First-principles data

At the DFT-PBEsol level, FeNiSb [P-62m, hexagonal] shows a V/N of 16.6 Å³/atom.